{"compound": "Cs2Pb2I5Br", "space_group": "I4/mmm", "method": "HSE", "remark": "doubtful: it includes the strain energy of another functional's geometry", "mixing energy relative to CsPbBr3 and CsPbI3 in the Pm-3m structure [meV per atom]": 3.307}
{"compound": "Cs2Pb2IBr5", "space_group": "I4/mmm", "method": "r²SCAN", "remark": "doubtful: the cell and its end members may not have kept one structure", "mixing energy relative to CsPbBr3 and CsPbI3 in the Pm-3m structure [meV per atom]": 3.875}
{"compound": "CsPbI2Br perovskite", "space_group": "P4/mmm", "method": "MACE-MPA-0 (machine-learned potential)", "remark": "doubtful: the cell and its end members may not have kept one structure", "mixing energy relative to CsPbBr3 and CsPbI3 in the Pm-3m structure [meV per atom]": -1.365}